{"compound": "Ni3AgAl2", "space_group": "P4/mmm", "method": "TM", "average volume per atom [A^3/atom]": 12.3}
{"compound": "Ti5Ga2Sn", "space_group": "Fmmm", "system": "neutral Ti vacancy (site 1 of 3), 32-atom cell", "method": "HSE", "DOS within ~0.4 eV of EF [states/eV per atom]": 0.738}
{"compound": "Hf2WGa2 (1 0 0) surface", "space_group": "P4/mbm, tetragonal", "system": "6.9 Å thick", "method": "r²SCAN", "E_vac − EF [eV]": 3.90}
{"compound": "TiIr2", "space_group": "Fd-3m, cubic", "method": "DFT-LDA", "remark": "doubtful: it includes the strain energy of another functional's geometry", "formation energy from the elements [eV per atom]": -0.34}
{"compound": "YAsO", "space_group": "Imm2", "system": "(100) surface, 9.8 Å film", "method": "HSE", "remark": "doubtful: it includes the strain energy of another functional's geometry", "specific surface energy [J/m2]": 1.00}
{"compound": "KNaTlPO4", "space_group": "I-4, tetragonal", "method": "r²SCAN", "remark": "doubtful", "mh* (harmonic average over directions) [m0]": 1.409}
{"compound": "CsHSe", "system": "(100) film, about 10 Å thick (on the ordered crystal's own axes), with Rb for the outermost Cs", "method": "HSE", "valence band maximum below the vacuum level [eV]": 4.85}
{"compound": "ordered Cd0.8Zn0.2S0.2Te0.8 (1 0 0) surface", "space_group": "Imm2, orthorhombic", "system": "8.9 Å thick", "method": "PBEsol+D3(BJ)", "remark": "doubtful: it includes the strain energy of another functional's geometry", "specific surface energy [J/m2]": 0.50}